First-principles data

Compound  Symmetry  System  Functional  Remark  Result  expt.
cubic Ca6HfO8  Fm-3m  interstitial O (O_i)  DFT-HSE06  -  transition level above valence band (+1/0) 0.91 eV; transition level below conduction band (+1/0) 4.93 eV; transition level above valence band (0/-1) 3.47 eV; transition level below conduction band (0/-1) 2.38 eV; transition level above valence band (-1/-2) 4.13 eV; transition level below conduction band (-1/-2) 1.72 eV  -
trigonal Tb2SiCl2  P-3m1  Tb vacancy defect (VTb)  DFT-HSE06  4f levels left out  transition level above valence band (+3/+2) 0.03 eV; transition level below conduction band (+3/+2) 0.16 eV  -
h-boron nitride  P6_3/mmc  B–Al complex (BN–AlB)  DFT-r2SCAN  Al_B–B_N(+3) may not be converged  transition level above valence band (+3/+2) 0.21 eV  -
BaPdS2  Cmcm  K on Ba's site  r²SCAN+rVV10 with HSE06 band edges  -  transition level above valence band (0/-1) 0.04 eV; transition level below conduction band (0/-1) 1.15 eV  -
cubic scandium oxide  Ia-3  Mg–Al complex (MgSc–AlSc)  DFT-HSE06  -  transition level above valence band (0/-1) 0.95 eV; transition level below conduction band (0/-1) 4.74 eV  -
monoclinic C6H6AgNO3S  P2_1/c  Ag vacancy defect (VAg)  r²SCAN+rVV10 with HSE06 band edges  further charges may be stable  transition level above valence band (0/-1) 1.54 eV; transition level below conduction band (0/-1) 2.69 eV  -
scheelite lutetium orthovanadate  -  interstitial H atom (H_i)  DD-RSH-CAM  -  transition level above valence band (+1/0) 2.47 eV; transition level below conduction band (+1/0) 2.89 eV  -
Ag2SO3  P21/c  N on O's site, site 4e at 0.16 0.62 0.13  r²SCAN with HSE06 band edges  -  transition level above valence band (+1/0) 0.51 eV; transition level below conduction band (+1/0) 3.00 eV; transition level above valence band (0/-1) 1.15 eV; transition level below conduction band (0/-1) 2.36 eV  -
Fe2TiSi  Fm-3m  Ga on Si's site  r²SCAN with HSE06 band edges  -  transition level above valence band (0/-1) 0.00 eV; transition level below conduction band (0/-1) 1.93 eV  -
orthorhombic hafnium oxide (HfO2)  Pca2_1  Y–Al complex (YHf–AlHf)  DFT-HSE06  -  transition level above valence band (0/-2) 1.47 eV; transition level below conduction band (0/-2) 4.61 eV  -
zinc-blende ZnSe  -  Ti atom occupying a Zn lattice site (TiZn)  DFT-HSE06  -  transition level above valence band (+2/+1) 0.36 eV; transition level below conduction band (+2/+1) 2.06 eV; transition level above valence band (+1/0) 1.40 eV; transition level below conduction band (+1/0) 1.02 eV  ZnSe (F-43m): defect level above the valence band = 1.75 eV (for Ti, donor (0/+), substitutional on cation site)
cerussite (PbCO3)  Pnma  La on Pb's site  DD-RSH-CAM  -  transition level above valence band (+1/-1) 4.91 eV; transition level below conduction band (+1/-1) 1.01 eV  -